{"compound": "rhombohedral BaTiO3", "space_group": "R3m, No. 160", "system": "scandium-for-barium substitution (ScBa)", "method": "r2SCAN", "remark": "this charge state isn't settled", "nearest-neighbour Sc–O distance, charge state 0 [Å]": 2.07, "magnitude of the Sc displacement from its lattice site for defect charge 0 [Å]": 0.87}